Simulation summary

## In5SnSb2AsTe (P1), +2% biaxial strain in the (001) plane
PET-OMat-S+D3(BJ) (machine-learned potential) results
volume: 34.8 Å³/atom

## Ba2FeNbO6 (Fm-3m)
r²SCAN results
remark: not the ground state
largest local spin magnetic moment μ_spin: 4.119 Bohr magnetons

## VReFe4 (F-43m)
r²SCAN results
lattice parameter a: 6.688 Å
mass density: 10.22 g cm⁻³
average nearest-neighbour interatomic distance: 2.498 Å

## Rh6SnPb (Cm)
AM05 results
remark: doubtful: it includes the strain energy of another functional's geometry
ΔE vs. Cmmm order: -2.164 meV/atom